Crystal, Symmetry, System, experiment, Functional, Remark, Result
galena (PbS), -, "(110) facet, 18.8 Å film", PbS (Fm-3m): electron affinity = 4.6 eV (300 K), DFT-HSE06, -, EA 4.0 eV
WO3, Cmcm, "neutral O vacancy (next to 1 W), 32-atom cell, W-rich", -, DFT-PBEsol, doubtful, formation energy E_f 1.0 eV
ordered GaSe₀.₅S₀.₅, -, sheet, -, DFT-r2SCAN, -, in-plane ⟨Y_2D⟩ 82.73 N/m
barium zinc arsenide BaZn₂As₂, "Pnma, no. 62", "(010) facet, 8.4 Å film", -, PET-OMat-S (machine-learned potential), -, specific surface energy 0.5 J m⁻²
ordered PtSe₁.₂₅S₀.₇₅, -, sheet, -, DFT-PBEsol, doubtful: the cell and its end members may not have kept one structure, mixing energy relative to isostructural PtS₂ and PtSe₂ sheets 4.899 meV per atom
niobium molybdenum rhenium sulfide NbMoReS₆, "Cm, no. 8", "sheet, 3 layers", -, DFT-PBE, -, electron band mass 0.69 m₀
ordered Mg₀.₅Zn₀.₅Se, "P3m1, no. 156", "Cd_Zn defect, 1 in 9", -, PBE+D4, doubtful: it includes the strain energy of another functional's geometry, energy of substitution 0.1 eV
BiSb₅Te₉, "Cm, no. 8", -, -, r²SCAN+D3(BJ), -, calculated lowest direct bandgap 0.364 eV